Computed values

* rhombohedral Mg3 O6 Sc2 (space group R3m): LAK calculated lowest direct bandgap 3.437 eV
* triclinic C₁₀H₁₀Cl₂HgN₆O₂ (space group P1̄), at p = 3 GPa: rVV10 calculated lowest direct bandgap 1.905 eV